Computed values

DFT-r2SCAN gives La3O2Se2 in C2/m a V/N of 23.1 Å^3/atom.